Simulation summary

Task: estimate the DFT (PBEsol) result for HfZrO4 (Cmmm).
Answer: a-axis lattice constant 6.827 Å, b-axis lattice constant 6.842 Å, c 3.220 Å, theoretical density 7.368 g/cm³, mean distance to the closest neighbouring atom 2.080 Å and min. O–1NN distance 2.074 Å

Q: What does DFT (PBE) give for ordered Ga0.5Al0.5P (R3m) (+1.5% uniaxial strain along [1-100])?
A: The a-axis lattice constant is 3.933 Å, the c is 19.02 Å, the theoretical density is 3.131 g/cm³, the mean distance to the closest neighbouring atom is 2.385 Å, the min. Al–1NN distance is 2.382 Å and the maximum first-shell bond length around aluminum is 2.396 Å.

Task: estimate the DFT (PBEsol) result for W2MoN3 (R3) (+0.8% biaxial strain in the (0001) plane).
Answer: a-axis lattice constant 5.063 Å, c 18.90 Å, theoretical density 12.01 g/cm³, mean distance to the closest neighbouring atom 1.978 Å, min. W–1NN distance 1.974 Å and maximum first-shell bond length around tungsten 2.067 Å

Q: What does r2SCAN meta-GGA give for SnSi11 (C222)?
A: The a-axis lattice constant is 2.718 Å, the b-axis lattice constant is 6.853 Å, the c is 21.01 Å, the theoretical density is 3.630 g/cm³, the mean distance to the closest neighbouring atom is 2.493 Å and the min. Sn–1NN distance is 2.718 Å.

Q: What does DFT (PBE) give for HfZrCrN3 (I4mm)?
A: The a-axis lattice constant is 3.182 Å, the c is 13.32 Å, the theoretical density is 8.956 g/cm³ and the mean distance to the closest neighbouring atom is 2.133 Å.

Task: estimate the DFT (PBE) result for tellurium (C2/m).
Answer: a-axis lattice constant 7.659 Å, b-axis lattice constant 4.418 Å, c 5.847 Å, theoretical density 6.426 g/cm³, mean distance to the closest neighbouring atom 3.099 Å and lattice parameter β (conventional cell) 90.31 deg
Experimentally, Te (hexagonal-rhombohedral, P3121) has a density of 6.25 g/cm³.

Q: What does DFT (PBEsol) give for W2Si3C5 (P3m1)?
A: The a-axis lattice constant is 3.085 Å, the c is 13.72 Å, the theoretical density is 7.522 g/cm³ and the mean distance to the closest neighbouring atom is 1.919 Å.

Task: estimate the DFT (PBE) result for Ge2Si3 (R3m) (+1.2% biaxial strain in the (0001) plane).
Answer: a-axis lattice constant 3.989 Å, c 48.06 Å, theoretical density 3.453 g/cm³, mean distance to the closest neighbouring atom 2.406 Å, min. Ge–1NN distance 2.419 Å and maximum first-shell bond length around germanium 2.487 Å